Simulation summary

r2SCAN with the coupling to phonons gives Cu3Sn (P63/mmc) an electronic specific heat coefficient γ calculated with r2SCAN of 3.08 mJ/(mol K²).